## bare cubic TaN(100), distorted, O atom (bonded to 2 Ta of the surface; one of 2 alike) of reacted O3 (split into 3 × O (on Ta)), coverage 0.65 per nm²
r2SCAN+rVV10 results
remark: the thin slab distorts; the surface is metastable, as it has a lower form; other products may be lower
minimum O–Ta bond distance to the substrate: 1.92 Å
longest O–Ta bond length to the surface: 1.98 Å
height along the surface normal, measured from the adsorbate-free slab's topmost heavy atom: 1.4 Å

## H transfer from N₂H₄* to hfac* to form Hhfac* and NH₂NH* on the Ru(0001) surface, Hhfac: hexafluoroacetylacetone (enol), hfac: hexafluoroacetylacetonate
harmonic transition-state theory on RPBE//rev-vdW-DF2 results
log10 of the reverse rate coefficient in s⁻¹ per surface site at 300 °C, for unit coverages of the reacting species: 8.5

## [MoOF₄(OH)]2- in aqueous media, S = 1/2 state in an octahedral environment
B3LYP-D4/C-PCM with 12 explicit outer waters results
average bond distance r(Mo–F): 2.017 Å
Mo–oxo bond length (avg.): 1.699 Å
average Mo–OH bond length: 1.966 Å
number of solute–outer water hydrogen bonds with the solute as donor: 1
number of H-bonds accepted from outer-shell waters: 9

## Cu2O(100) with 5.6 bridging OH per nm² (a model of copper's native oxide), reaction O-H* + MoCl5 → O-MoCl4* + HCl at a full inhibitor layer of aniline (bound by aniline + OH* → C6H6N* + H2O; 4.2 per nm²), less one molecule per cell,, 1.43 nm² cell, gas at 10 Pa
transition-state theory on rev-vdW-DF2//r2SCAN+rVV10 results
remark: not checked against measurements; an unconfirmed saddle; the adsorbed precursor is ionized, so this holds only at about one per cell; with estimated vibrations
base-10 logarithm of the per-site net rate in s⁻¹ at 250 °C, assuming no competing reactions: 1.0
base-10 logarithm of the per-site net rate in s⁻¹ at 400 °C, assuming no competing reactions: 0.9
base-10 logarithm of the per-site net rate in s⁻¹ at 550 °C, assuming no competing reactions: 0.6

## disilicon dinitride oxide (Si₂N₂O) (space group Cmc2₁, #36), missing oxygen atom next to silicon-site aluminum (v_O–Al_Si), charge 0, spin 1/2, about C1 symmetry, nucleus: Si with 3 N at 1.71 Å, with the most spin
PBEsol on HSE06 geometries results
remark: this charge is never the stable one; the isotropic part lacks core polarization
Si-29 contact hyperfine constant: -344 MHz
b(²⁹Si) (A∥ = a + 2b): -33.0 MHz

## underdense amorphous InGaZnO₄ of density 4.75 g/cm³, O atom (bonded to 3 Ga; 3.96 Å from the defect) at interstitial H (charge -1; as a hydroxyl; nearest metals Zn at 2.5 Å, In at 2.8 Å, Ga at 2.9 Å, In at 2.9 Å and Ga at 3.5 Å)
r2SCAN results
remark: not checked against measurements; a learned potential made the glass; it may ionize in a larger cell; metals trap two of the electrons, and in HSE06 such forms are almost never as stable as charge +1; includes a lasting rearrangement of the glass; without the cell's charged background, about 0.2 eV higher per unit of positive charge; with the core hole its sign may differ
initial-state O 1s binding energy relative to the average for oxygen in the defect-free film: 0.73 eV
O 1s BE shift (initial state only, same atom, defective minus pristine): -0.12 eV

## near-interface oxygen vacancy in a-ZrO₂/a-Al₂O₃, interface 2, depth 0.5 Å into a-Al₂O₃, CN(Al) = 2, CN(Zr) = 1
TASK results
remark: one site in one model; a nearby site is lower; a lower state of another sort isn't counted; a lower structure may be missing; the same calculation in HSE06 missed its lab check
spacing of the (q/q−1) and (q+1/q) charge transition levels, U_eff = ε(q/q−1) − ε(q+1/q), at q = +1: 0.25 eV

## hafnium diboride (HfB₂) (space group P6/mmm, #191), diffusion of interstitial ruthenium
RPBE on r2SCAN geometries results
remark: not checked against measurements
migration barrier within the (001) plane: 2.68 eV
upper bound on the 3D migration barrier: 3.33 eV
ΔE (true interstitial − most stable form, on a host atom's site): 2.13 eV
direct interstitial hopping barrier (no intermediate substitutional configuration): 0.55 eV

## β-Ga2O3 (space group C2/m), interstitial Ga, charge +2, spin 1/2, about Cs symmetry, nucleus: O with 4 Ga at 1.90 to 2.12 Å, 1.9 Å from the atom with the most spin, mean of 2 alike
PBEsol on HSE06 geometries results
remark: this charge is never the stable one
¹⁷O isotropic hyperfine coupling constant: -73.4 MHz
¹⁷O axial hyperfine parameter b with A∥ = a + 2b: -8.12 MHz
¹⁷O CQ: 1.96 MHz
net spin within the atom's Voronoi cell: 0.059 electrons

## wurtzite-type CoO(0001) surface with a bridging OH coverage of 5.7 nm⁻² (model of the native oxide of Co), reaction MoCl5 → MoCl5* (between the inhibitors) at a full inhibitor layer of aniline (bound by aniline + OH* → C6H6N* + H2O; 3.6 per nm²), 1.40 nm² surface unit cell
HSE06-D3(BJ)//r2SCAN+rVV10 results
remark: not checked against measurements; its electronic state is in doubt; the adsorbed precursor is ionized, so this holds only at about one per cell; the top may be a constrained point on the way into the layer
Ea from the adsorbed state: 0.75 eV

## F_O defect in a-In-Ga-O (In/Ga = 1/2), oxygen site, original nearest neighbors: Ga 1.84 Å, In 2.11 Å, In 2.19 Å
HSE06 results
remark: a learned potential made the glass; not checked against measurements; one site in one model
reaction energy ΔE for V_O (charge 0) + ½F₂ → filled site (charge +1) with EF at the conduction band minimum (negative if favourable): -3.85 eV
reaction energy ΔE for V_O (charge +2) + ½F₂ → filled site (charge +1) with EF at the conduction band minimum (negative if favourable): -5.31 eV

## gaseous InOI⁻, doublet, anion of: iodooxoindium
ωB97X-D3(BJ) results
zero-point energy correction: 0.047 eV

## bare W(100), one impact of a neutral 15 eV He atom, incident along the normal, on a line that passes 0.70 Å from W at the top and 1.64 Å from W 1.5 Å below the top, slab at 0 K, depths below the host's highest atom, negative above it
r2SCAN molecular dynamics results
remark: one trajectory, not a mean
projectile kinetic energy at 0.5 fs: 14.98 eV
projectile kinetic energy at 2.9 fs: 14.91 eV
projectile kinetic energy at 5.3 fs: 14.77 eV
projectile kinetic energy at 7.8 fs: 13.74 eV
projectile kinetic energy at 10.6 fs: 5.05 eV
projectile kinetic energy at 11.1 fs: 4.93 eV

## third transition state in the aqueous cleavage of the Si-O bond of SiH2(OSiH3)-OSiH3 (a cluster model of hydrogen silsesquioxane) by H3PO4, 3 further explicit waters, etchant at 1 mol/L, associative path; at this point: Si-O breaks
B3LYP-D4/C-PCM results
internuclear distance of the scissile Si–O bond to the leaving group: 2.364 Å
absolute value of the imaginary frequency: 44 cm⁻¹

## zinc-blende gallium antimonide (space group F4̄3m, #216), antimony-site tin (Sn_Sb)
DD-RSH-CAM results
remark: an unsure finite-size correction; spin-orbit coupling matters here, and is left out; may be too deep; this method missed its lab check
E(-1/0) - E_VBM: 0.16 eV
E_CBM - E(-1/0): 0.85 eV

## the gas-phase ion-pair formation e⁻ + SnFBr2 → SnFBr⁺ + Br⁻ + e⁻
CCSD(T)//ωB97X-D3(BJ) results
remark: not checked against measurements
thermochemical onset at 0 K: 8.11 eV

## nitrogen substituting for oxygen in amorphous indium gallium zinc oxide (In:Ga:Zn = 3:1:1), O site with original O–In bond lengths of 2.12, 2.24, 2.34 and 2.37 Å, EF at the CBM, referenced to ½N₂ and ½O₂
r2SCAN results
remark: a learned potential made the glass; not checked against measurements, and a related check on crystals missed; one site in one model
E_f (q = -1): 4.36 eV

## amorphous Al₂O₃ surface with an OH density of 7.2 nm⁻², Mo(C6H6)2 adsorbed on a full inhibitor layer of bis(dimethylamino)dimethylsilane (bound by SiMe2(NMe2)2 + H* → SiC4H12N* + C2H7N; 1.8 per nm²), 1.11 nm² surface unit cell
rev-vdW-DF2//r2SCAN+rVV10 results
remark: not checked against measurements; a structure isn't fully relaxed; one patch of a glass that a learned potential made; the slab has a lower form
molecular adsorption energy (negative if bound): -0.56 eV

## aqueous conversion of [Ru(C5H8NO2)(H2O)4]²⁺ (octahedral, doublet, ligand bound by 1 amine N and 1 carboxyl O) to [Ru(C5H9NO2)(OH)(H2O)4]²⁺ (octahedral, doublet, ligand bound by 1 carboxyl O, protonated at amine N), balanced by liquid water; ligand, in any protonation state: L-prolinate
ωB97M-V/SMD//B3LYP-D4 with no outer waters results
remark: not checked against measurements
change in standard Gibbs free energy at 25 °C: 17.3 kJ mol⁻¹

## beta-silicon nitride, missing nitrogen atom next to silicon-site aluminum (v_N–Al_Si), ground-state structure at each charge state q
DD-r2SCAN results
remark: not checked against measurements
relaxation volume in charge state +2 with the Fermi level at the valence band maximum: 9.4 Å^3
Ω_rel for q = +2 with EF at the conduction-band minimum: 13.9 Å^3
dE_f/dε_∥ ((001) biaxial strain, tension positive, charge state +2, EF = E_VBM): -353 meV/%
lowest slope of formation energy vs. tensile strain among defect orientations, uniaxial stress along [100], charge +2, Fermi level at the valence band maximum: -138 meV/%
max ∂E_form/∂ε for [100] uniaxial stress, tension positive, maximum taken over orientations, charge state q = +2, εF = VBM: -72 meV/%

## dissociative electron capture by gaseous SiHFI to give SiHI + F⁻
PBE0-D3(BJ)//ωB97X-D3(BJ) results
remark: not checked against measurements
thermochemical onset at 0 K: 1.83 eV

## aqueous [NiCl(OH)(H2O)4], octahedral, triplet
B3LYP-D4/C-PCM with 12 explicit outer waters results
average bond distance r(Ni–Cl): 2.490 Å
average Ni–OH bond length: 2.043 Å
average Ni–OH₂ bond length: 2.126 Å
number of solute–outer water hydrogen bonds with the solute as donor: 8
number of H-bonds accepted from outer-shell waters: 7

## t-ZrO₂:Gd (P42/nmc) with 6.25% Gd on the cation sublattice and 1.56% charge-compensating V_O on the O sublattice, lattice-matched to the polar phase's (111) plane under +3% biaxial strain, own minimum-energy orientation, cation disorder from a single Zr₃₀Gd₂O₆₃ SQS
r2SCAN+rVV10 results
remark: the tetragonal cell is distorted, and is tetragonal only on average
Q_Bader(Gd), mean: 2.23 e
Q_Bader(Zr), mean: 2.69 e
Q_Bader(O), mean: -1.35 e

## amorphous 2:2:1 indium-gallium-zinc oxide, Ga atom (bonded to 4 O at 1.80 to 1.98 Å), no defects, quench #3
r2SCAN with semicore states results
remark: such values missed their lab check; a learned potential made the glass
C_Q (e²qQ/h) of ⁷¹Ga: 30.4 MHz